a collision-limit estimate on CCSD(T)//PBE0-D3(BJ) run on gas-phase reaction ZnMe(OMe) → Zn(OMe) + Me (remark: not checked against measurements) finished: log10 of an upper bound on the high-pressure rate constant in s⁻¹ (200 °C) = -18.2, log10 of an upper bound on the high-pressure rate constant in s⁻¹ (300 °C) = -11.9, log10 of an upper bound on the high-pressure rate constant in s⁻¹ (400 °C) = -7.5
a collision-limit estimate on PBE0-D3(BJ) run on gas-phase reaction Sc(C5Me5)3 → Sc(C5Me5)2 + C5Me5 (remark: not checked against measurements) finished: log10 of an upper bound on the high-pressure rate constant in s⁻¹ (200 °C) = 10.9